Computed values

[r2SCAN molecular dynamics] bare monoclinic HfO2(-111), one impact of a neutral 25 eV Br atom, incident along the normal, aimed at a point 0.1 Å from the highest Hf atom, on a line that passes 1.69 Å from O at the top and 0.10 Å from Hf 0.9 Å below the top, slab at 0 K (remark: the total energy wasn't well conserved; one trajectory, not a mean): largest kinetic energy acquired by a recoiling O atom of the target = 3.67 eV, largest kinetic energy acquired by a recoiling Hf atom of the target = 16.93 eV